Calculated properties

MoCo₂Pt, (100) film, about 7 Å thick by r2SCAN meta-GGA => mean density of states in a window of roughly ±0.2 eV centred on E_F 0.843 states/eV per atom, spin polarisation in the vicinity of the Fermi level -5.81 %, largest local spin magnetic moment μ_spin 1.964 Bohr magnetons
HfRuRhIn (F-43m), Al substituting for In, 1 in 8 by r2SCAN meta-GGA => substitution energy E_sub -1.1 eV
SrGeN₂ (P2₁/c, monoclinic) by HSE06 hybrid DFT => unit-cell edge length a 5.977 Å, b 7.758 Å, unit cell dimension c 5.619 Å
(110) CrTiZrN₃ surface (I4mm, tetragonal), 4.3 Å film by HSE06 hybrid DFT (remark: doubtful: it includes the strain energy of another functional's geometry) => surface energy γ 1.2 J m-2
(110) Ba₉Ga₄ surface (I4/m, tetragonal), 9.4 Å film by HSE06 hybrid DFT => mean density of states in a window of roughly ±0.2 eV centred on E_F 1.144 states/eV per atom
Bi₂In₂Sb₂Te₉ (Cm, monoclinic), sheet, 1 layer by rVV10 => cleaving energy 0.4 J m-2
MgMoPd₆ (P4/mmm, tetragonal), neutral missing palladium atom (VPd) (next to 2 Mg, 2 Mo and 8 Pd), 32-atom cell, from the pure elements by r2SCAN meta-GGA => defect formation enthalpy ΔH_f 1.9 eV
(110) YIrGe surface (Pnma, orthorhombic), 3.6 Å film by r2SCAN+SOC => mean density of states in a window of roughly ±0.2 eV centred on E_F 0.482 states/eV per atom
Au2Ag3Pd5Sn2 (Cm) by HSE06 hybrid DFT => calculated VBM–CBM gap 0.0 eV
Ta₄Te₅Se (Pm, monoclinic) by DFT (PBEsol) (remark: doubtful: the cells may differ in a second way, such as a distortion that only some of them made, so their differences needn't come from the stated change) => mixing energy relative to Ta₂Se₃ and Ta₂Te₃ in the P21/m structure -15.68 meV/atom
Hf₄GeC₂Bi (P6̄m2, hexagonal), neutral missing carbon atom (VC), 32-atom cell, from the pure elements by HSE06 hybrid DFT (remark: doubtful: it includes the strain energy of another functional's geometry) => defect formation enthalpy ΔH_f 3.4 eV
Ag2SiSeTe2 (Cm) by DFT (PBEsol) => calculated largest gap near E_F 0.227 eV, calculated occupied-unoccupied gap 0.227 eV
TaNi₂Te₃ (P2₁/m, monoclinic) by HISS => mean density of states in a window of roughly ±0.4 eV centred on E_F 0.288 states/eV per atom
NbRh (Pmma, orthorhombic) by PET-MAD-S 1.6 (machine-learned potential) => E_form -0.4 eV/atom
SrPb₂O₂Cl₂ (C2/m, monoclinic), neutral missing strontium atom (VSr), 28-atom cell, from the pure elements by DFT-LDA (remark: doubtful: it includes the strain energy of another functional's geometry) => defect formation enthalpy ΔH_f 8.0 eV
β-WSi₂, substitutional zirconium on the tungsten site (ZrW), 16.7% Zr by DFT (PBEsol) => calculated occupied-unoccupied gap 0.000 eV
Zn₄SiGeO₈ (I4̄, tetragonal) by DD-PBE0 => median ħω of optical transitions 13.64 eV
In2GaAl2Sb5 (I-4m2) by r2SCAN meta-GGA => calculated minimum direct band gap 0.653 eV
(112̄0) Ba₂TlPCl₂ surface (P6̄m2, hexagonal), 4.4 Å film by DFT (PBEsol) => calculated minimum direct band gap 0.440 eV
(010) TaCo surface (Cmcm, orthorhombic), 4.1 Å film by HISS => mean density of states in a window of roughly ±0.2 eV centred on E_F 0.636 states/eV per atom
Ge4SSe3 (Cmc21), sheet, 2 layers by r2SCAN+rVV10 (remark: doubtful) => m_e* 0.29 m_e
Ge10SiC (Cm), neutral Ge interstitial, 36-atom cell by GFN1-xTB (tight binding) (remark: doubtful: the average over energy may be far from the value at the Fermi level itself, and can even change the other way) => mean density of states in a window of roughly ±0.4 eV centred on E_F 0.096 states/eV per atom
InCuGa2O4 (P-1), N substituting for O (site 2 of 4), 1 in 16 by DFT (PBEsol) (remark: doubtful: it relaxed to a cell whose proportions differ from the given one's by over 8%) => mean density of states in a window of roughly ±0.4 eV centred on E_F 0.123 states/eV per atom
CaInAlS₄ (Cmcm, orthorhombic), neutral hydrogen interstitial (Hᵢ), 28-atom cell, from the pure elements by DFT (PBEsol) => defect formation enthalpy ΔH_f 0.8 eV
Sc2FeC2 (C2/m), (010) surface, 9.2 Å film by HSE06 hybrid DFT (remark: doubtful) => E_vac − E_F 3.9 eV
Mg4Pt2Ga3 (C2/m), (100) surface, 13.6 Å film by DFT (PBEsol) => mean density of states in a window of roughly ±0.2 eV centred on E_F 0.307 states/eV per atom
(110) NbW₂Mo surface (Fm3̄m, cubic), 4.5 Å film by HSEsol+SOC (remark: doubtful: it includes the strain energy of another functional's geometry) => surface energy γ 3.4 J m-2
AgCo₂GaF₈ (Cmmm, orthorhombic), neutral hydrogen interstitial (Hᵢ), 24-atom cell by r2SCAN meta-GGA (remark: not the ground state) => largest displacement of a host atom 0.611 Å
Ag₅Cu (Amm2, orthorhombic), substitutional platinum on the copper site (PtCu), 1 in 6 by DFT-LDA => mean density of states in a window of roughly ±0.4 eV centred on E_F 0.280 states/eV per atom
CdZn₂STe₂ (Cm, monoclinic) by PET-MAD-S 1.6 (machine-learned potential) => average volume per atom 27 Å^3/atom
MgPt2Ga (P63/mmc), (11-20) surface, 10.6 Å film by rev-vdW-DF2 (remark: doubtful) => mean density of states in a window of roughly ±0.2 eV centred on E_F 0.450 states/eV per atom
InLaSe₃ (P2₁/m, monoclinic) by DFT (PBEsol) => harmonic average of the effective mass of holes over crystal directions 0.579 m_e